Simulation summary

We ran PET-OMat-S (machine-learned potential) on YScRh2Te2 (P-4m2, no. 115) and found that its bulk modulus K is 97 GPa.
When PtAu2Cu4 (Cmmm, no. 65) is calculated with MACE-MPA-0 (machine-learned potential) (remark: without LO-TO splitting), the highest-frequency Γ mode without LO–TO splitting is 210 cm-1.
We ran DFT (PBEsol) on MgRuIrSn (F-43m, no. 216) and found that its formation enthalpy is -0.28 eV/atom.
When Ag2NiAu9 (C2/m, no. 12) is calculated with DFT (PBEsol) (remark: doubtful: the k-mesh, or the interpolation on it, may be too coarse), the a is 13.97 Å and the lattice constant b is 5.675 Å.
We ran r2SCAN meta-GGA on GdCuF6 (R-3m, no. 166) (at the lattice parameters of LaCuF6) (remark: doubtful) and found that its conduction-band effective mass is 1.23 m₀.
When RhTeCl (C2/m) is calculated with rev-vdW-DF2, the formation enthalpy is -0.58 eV/atom.
When YAu (Cmcm, no. 63) is calculated with LDA (VWN), the D(E) averaged from about 0.2 eV below to about 0.2 eV above EF is 0.715 states/eV per atom and the mean Fermi velocity ⟨vF⟩ is 3.762 10⁵ m/s.
We ran rVV10 on C2HCl5 (Pnma) (at 2 GPa) and found that its conduction-band effective mass is 1.88 m₀.